Formula, Space group, Case, Theory, Surface energy [J/m2]
Au3In2Sn, P21/m, "(010) surface, 3.8 Å film", DFT (PBEsol), 0.61
ZrCuGe, P4/nmm, "(001) face, 20.0 Å thick film", PET-OMat-S (machine-learned potential), 1.53
Ti2W, I4/mmm, "(110) face, 9.0 Å thick film", r²SCAN+SOC, 2.24
NiAl6, R-3, "(0001) face, 11.2 Å thick film", EAM (force field), 1.05